Fe_N in free-standing monolayer h-BN
functional: rev-vdW-DF2
favoured charge state q for E_F in the middle of the gap: 0.00 e